DFT results

crystal & symmetry & system & method & remark & result \\
\hline
Ta2Nb4As3P3 & Cm & neutral Nb vacancy (site 4 of 4), 36-atom cell & r2SCAN meta-GGA & - & density of states within about 0.4 eV of the Fermi energy 0.365 states/eV per atom \\
Cr5Pt3 & Cmmm & platinum-site aluminum (next to 8 Cr and 4 Pt), 1 of 12 replaced & r2SCAN meta-GGA & doubtful: the run may have ended in a false, metastable or unconverged electronic or spin state & density of states within about 0.4 eV of the Fermi energy 0.825 states/eV per atom; spin polarisation near the Fermi level 36.17 %; net spin magnetic moment per cell 28.99 μ_B; highest spin moment of any atom 2.924 μ_B \\
Ta3W3Al2 & R32 & - & SCAN & - & density of states within about 0.4 eV of the Fermi energy 0.845 states/eV per atom \\
Ti3Mo4RuN8 & Cm & - & r2SCAN meta-GGA & - & density of states within about 0.4 eV of the Fermi energy 0.341 states/eV per atom \\
C12Hf3Si6W2Zr & P31m & - & DFT (PBEsol) & - & density of states within about 0.4 eV of the Fermi energy 0.261 states/eV per atom; excess enthalpy over a mechanical mixture of P3m1 HfZrSi2C4 and P3m1 HfWSi2C4 -10.93 meV/atom \\
In3Ir2Mg3Rh & P-62m & neutral boron interstitial, supercell of 27 atoms & r2SCAN+SOC & - & density of states within about 0.4 eV of the Fermi energy 0.390 states/eV per atom \\
Se4Ti5 & I4/m & titanium-site tantalum (12-fold site), 1 of 15 replaced & r2SCAN-L & - & density of states within about 0.4 eV of the Fermi energy 0.735 states/eV per atom \\
LaSiZn & I-4m2 & neutral lanthanum vacancy defect (next to 8 Si and 4 Zn), supercell of 30 atoms & SOGGA & - & density of states within about 0.4 eV of the Fermi energy 0.566 states/eV per atom \\
La2Pd2PAsO2 & P4mm & - & r2SCAN+SOC & - & density of states within about 0.4 eV of the Fermi energy 0.381 states/eV per atom \\
AsAuLa & P6_3/mmc & - & r2SCAN meta-GGA & - & density of states within about 0.4 eV of the Fermi energy 0.625 states/eV per atom \\
In2RuY6 & P31m & indium-site germanium, 1 of 6 replaced & r2SCAN+SOC & - & density of states within about 0.4 eV of the Fermi energy 0.970 states/eV per atom \\
AgBiPd2 & P4/mmm & - & MS0 & doubtful & density of states within about 0.4 eV of the Fermi energy 0.411 states/eV per atom \\
Ca2PdSrY & P4/mmm & neutral strontium self-interstitial, supercell of 30 atoms & WC & - & density of states within about 0.4 eV of the Fermi energy 1.034 states/eV per atom \\
TaVW4Mo2 & P-4m2 & - & DFT (PBEsol) & - & density of states within about 0.4 eV of the Fermi energy 0.457 states/eV per atom \\
Ag8Ba3Ga3 & P-1 & neutral barium vacancy defect (18-fold site), supercell of 28 atoms & r2SCAN+SOC & - & density of states within about 0.4 eV of the Fermi energy 0.428 states/eV per atom \\
Hf3Mg3Zr & P6_3/m & neutral magnesium vacancy defect, supercell of 28 atoms & HSE06 hybrid DFT & - & density of states within about 0.4 eV of the Fermi energy 0.675 states/eV per atom \\
IrNi3Sc2 & R-3m & neutral iridium vacancy defect, supercell of 24 atoms & DFT (PBEsol) & - & density of states within about 0.4 eV of the Fermi energy 0.894 states/eV per atom \\
Cu2NbZn3 & P4/mmm & zinc-site tin (14-fold site), 1 of 12 replaced & r2SCAN+SOC & - & density of states within about 0.4 eV of the Fermi energy 0.325 states/eV per atom \\
Ag3Au11Ga9InLa6 & C222 & - & HSE03 & - & density of states within about 0.4 eV of the Fermi energy 0.471 states/eV per atom \\
RhTa2V3 & P6_3/mmc & - & DFT (PBEsol) & - & density of states within about 0.4 eV of the Fermi energy 0.948 states/eV per atom \\
Cr3V2 & I4/mmm & vanadium-site tantalum, 1 of 10 replaced & rev-vdW-DF2 & - & density of states within about 0.4 eV of the Fermi energy 0.786 states/eV per atom \\
Sc4AgZn & P4/mmm & - & HSE06 hybrid DFT & - & density of states within about 0.4 eV of the Fermi energy 0.939 states/eV per atom \\
Hf2ZrV2Se10 & C2/m & - & MGGAC & - & density of states within about 0.4 eV of the Fermi energy 0.354 states/eV per atom; spin polarisation near the Fermi level 61.91 %; highest spin moment of any atom 1.527 μ_B \\
AuAl & Pnma & - & HISS & - & density of states within about 0.4 eV of the Fermi energy 0.193 states/eV per atom \\
N5Nb4 & I4/m & nitrogen-site phosphorus (4-fold site), 5% P doping & HSE12 & - & density of states within about 0.4 eV of the Fermi energy 0.163 states/eV per atom \\
Mo2NbSe2Te4 & P3m1 & neutral tellurium vacancy defect (site 3 of 4), supercell of 36 atoms & r2SCAN+rVV10 & doubtful: the cells may differ in a second way, such as a distortion that only some of them made, so their differences needn't come from the stated change & density of states within about 0.4 eV of the Fermi energy 0.424 states/eV per atom \\
Ca3Ge2In4 & P31m & indium-site lead (12-fold site), 1 of 12 replaced & DFT (PBEsol) & - & density of states within about 0.4 eV of the Fermi energy 0.375 states/eV per atom \\
Ge3Si3Sn4 & Cm & germanium-site bismuth (site 1 of 3), 1 of 9 replaced & optPBE-vdW & - & density of states within about 0.4 eV of the Fermi energy 0.197 states/eV per atom \\
Mg2HfGa5 & C2/m & - & HSE06 hybrid DFT & doubtful & density of states within about 0.4 eV of the Fermi energy 0.308 states/eV per atom \\
Te5V & Cmcm & - & DFT (PBEsol) & - & density of states within about 0.4 eV of the Fermi energy 0.388 states/eV per atom; highest spin moment of any atom 1.157 μ_B \\
RhScSi3 & Cmmm & - & HSE12s & - & density of states within about 0.4 eV of the Fermi energy 0.325 states/eV per atom \\
Ca2GaBi4 & I4/mmm & neutral Ca-on-Bi antisite, 28-atom cell & r2SCAN meta-GGA & - & density of states within about 0.4 eV of the Fermi energy 0.370 states/eV per atom \\